First-principles data

With B2GP-PLYP-D3(BJ)//ωB97X-D3(BJ), we obtain for gaseous Mo(NtBu)2H2 (name: bis(tert-butylimido)dihydridomolybdenum) (remark: not checked against measurements; spin-contaminated) a vertical ionisation energy (VIE) of 9.41 eV and an adiabatic ionization potential of 8.69 eV.

Calculations on the reaction Hf* + 4 F* + 4 CH3OH(g) → Hf vacancy + Hf(OCH3)4(g) + 4 HF(g) at a top Hf atom (originally bonded to 5 F and 1 O) on non-crystalline HfO$_{2}$ with 6.7 F atoms per square nanometre (surface unit cell of 1.19 nm²) with ωB97M-V//r²SCAN+rVV10 (remark: r2SCAN+rVV10 missed its lab check on which materials etch; one patch of a glass that a learned potential made; the surface is metastable, as it has a lower form) yield an overall reaction energy per atom removed of 6.27 eV.